diamond cubic Si (Fd-3m), Ge on Si's site next to a vacancy of Si, charge +1, spin 1/2, about Cs symmetry, nucleus: Ge with 3 Si at 2.40 to 2.44 Å, part of the defect, 3.78 Å from the atom with the most spin
functional: r²SCAN on HSE06 geometries
remark: sensitive to the k-mesh
spin-up minus spin-down electron count in the atom's Voronoi cell: 0.064 electrons

4H-SiC, O_C-O_C complex, 4H polytype, charge -1, spin 1/2, on the hexagonal site of C and the hexagonal site of C, about C1 symmetry, nucleus: Si with 3 C at 1.94 to 1.98 Å and 1 Si at 2.35 Å, 2.9 Å from the atom with the most spin
functional: PBEsol on HSE06 geometries
spin-up minus spin-down electron count in the atom's Voronoi cell: 0.112 electrons